dissociative electron capture by gaseous GaF₂Br to give GaF₂⁻ and atomic bromine by CCSD(T)//ωB97X-D3(BJ) (remark: not checked against measurements) => thermochemical threshold at 0 K 0.70 eV